DFT results

Formula, Space group, Functional, Result
orthorhombic W2NiIr, Pmm2, r²SCAN, Bader partial charge averaged over W sites 0.69 e; Bader partial charge averaged over Ni sites -0.31 e; Bader partial charge averaged over Ir sites -1.06 e
monoclinic Rb4IrO4, C2/m, r²SCAN, Bader partial charge averaged over Rb sites 0.82 e; Bader partial charge averaged over Ir sites 1.34 e; Bader partial charge averaged over O sites -1.16 e
monoclinic AgCoIO6, C2, r²SCAN, Bader partial charge averaged over Ag sites 1.10 e; Bader partial charge averaged over Co sites 1.56 e; Bader partial charge averaged over I sites 3.49 e; Bader partial charge averaged over O sites -1.02 e
monoclinic CaP3 (calcium triphosphide), C2/m, r²SCAN, Bader partial charge averaged over Ca sites 1.47 e; Bader partial charge averaged over P sites -0.49 e
Sc3Pd2Al9, Immm, r²SCAN, Bader partial charge averaged over Sc sites 1.46 e; Bader partial charge averaged over Pd sites -2.57 e; Bader partial charge averaged over Al sites 0.08 e
triclinic CuCdF5, P-1, r²SCAN, Bader partial charge averaged over Cu sites 1.78 e; Bader partial charge averaged over Cd sites 1.58 e; Bader partial charge averaged over F sites -0.67 e
hexagonal La3Mg3Pd2Pt, P-62m, r²SCAN, Bader partial charge averaged over La sites 1.30 e; Bader partial charge averaged over Mg sites 1.29 e; Bader partial charge averaged over Pd sites -2.18 e; Bader partial charge averaged over Pt sites -3.43 e
monoclinic AlC4N2H4Br3, C2/c, r2SCAN+rVV10, Bader partial charge averaged over Al sites 2.42 e; Bader partial charge averaged over C sites 0.55 e; Bader partial charge averaged over N sites -1.44 e; Bader partial charge averaged over H sites 0.14 e; Bader partial charge averaged over Br sites -0.77 e
BiCmCl6, C2, r2SCAN+rVV10, Bader partial charge averaged over Bi sites 1.76 e; average QTAIM charge on Cm 2.05 e; Bader partial charge averaged over Cl sites -0.64 e
Ba4Pt3Ga, Pmm2, r²SCAN, Bader partial charge averaged over Ba sites 1.19 e; Bader partial charge averaged over Pt sites -1.41 e; Bader partial charge averaged over Ga sites -0.52 e
monoclinic K2MgU2Se6, C2/m, r2SCAN+rVV10, Bader partial charge averaged over K sites 0.81 e; Bader partial charge averaged over Mg sites 1.69 e; Bader partial charge averaged over U sites 1.97 e; Bader partial charge averaged over Se sites -1.21 e
rhombohedral BaPb2Sb2, R-3m, r2SCAN+rVV10, Bader partial charge averaged over Ba sites 1.27 e; Bader partial charge averaged over Pb sites 0.32 e; Bader partial charge averaged over Sb sites -0.96 e
orthorhombic LaZn3, Pmmn, r²SCAN, Bader partial charge averaged over La sites 1.35 e; Bader partial charge averaged over Zn sites -0.45 e
tetragonal LaPdCuP2, I-4m2, r²SCAN, Bader partial charge averaged over La sites 1.58 e; Bader partial charge averaged over Pd sites -0.34 e; Bader partial charge averaged over Cu sites 0.23 e; Bader partial charge averaged over P sites -0.73 e
monoclinic SrMn2PN2, P21, r²SCAN, Bader partial charge averaged over Sr sites 1.58 e; Bader partial charge averaged over Mn sites 1.00 e; Bader partial charge averaged over P sites -0.96 e; Bader partial charge averaged over N sites -1.30 e
monoclinic ordered Sc2Hf0.5Zr0.5, C2/c, r²SCAN, Bader partial charge averaged over Sc sites 0.57 e; Bader partial charge averaged over Hf sites -1.56 e; Bader partial charge averaged over Zr sites -0.70 e